{"formula": "amorphous InGaZnO4 of low density (4.75 g/cm³)", "case": "O atom (bonded to 2 In, 1 Ga and 1 Zn at 1.91 to 2.39 Å), defect-free, quenched sample 5", "xc": "r²SCAN with semicore states", "remark": "such values missed their lab check; a learned potential made the glass", "¹⁷O quadrupolar coupling constant C_Q [MHz]": -2.83}